Simulation summary

tetragonal Ti₄Cr (space group No. 87) ((001) plane strained biaxially by +3%) was studied in CHGNet 0.3.0 (machine-learned potential), where its volume equals 16.2 Å^3/atom.

Within DFT (r2SCAN), trigonal Ba₃Se₂Te (space group No. 164) is found to have a volume of 39.0 Å^3/atom.

Within HISS, orthorhombic Mg₂Pd₂Ga (space group No. 71) is found to have a volume of 17.4 Å^3/atom.

Within SevenNet-0 (machine-learned potential), tetragonal Cd₄S₂SeTe (space group No. 119) (1.5 GPa) is found to have a volume of 23.1 Å^3/atom.

Within DFT (r2SCAN), trigonal LaHgO₆I (space group No. 149) is found to have a volume of 15.0 Å^3/atom.

monoclinic CaZn₃W₄O₁₆ (space group No. 3) was studied in DFT (PBEsol), where its volume equals 11.4 Å^3/atom.

Within DFT (r2SCAN), Al3N2P (space group Imm2) (+0.8% biaxial strain in the (001) plane) is found to have a volume of 13.2 Å^3/atom.

tetragonal Ru₃PtCu₂Al₆ (space group No. 107) was studied in PET-MAD-S 1.6 (machine-learned potential), where its volume equals 13.3 Å^3/atom.

Cd3Zn4Te7 (space group R3m) was studied in HSEsol+SOC, where its volume equals 30.5 Å^3/atom.

Within DFT-LDA, tetragonal ZrNbSn (space group No. 139) is found to have a volume of 20.4 Å^3/atom.

rhombohedral Ba₂Mg₃Ag (space group No. 166) was studied in N12, where its volume equals 31.2 Å^3/atom.

orthorhombic Al₃GaN₂AsSb (space group No. 25) was studied in DFT (PBEsol), where its volume equals 17.7 Å^3/atom.

monoclinic Ag₂Al₂SSe₃ (space group No. 5) (uniaxial [100] strain of +2.4%) was studied in DFT-LDA, where its volume equals 22.6 Å^3/atom.

cubic Ba₂ZrSnO₆ (space group No. 225) (3 GPa) was studied in DFT (PBEsol), where its volume equals 14.0 Å^3/atom.

Within GAM, antiperovskite Mg₃NBi (20 GPa) is found to have a volume of 14.7 Å^3/atom.

tetragonal Na₂BaP₂ (space group No. 139) was studied in DFT (PBEsol), where its volume equals 24.3 Å^3/atom.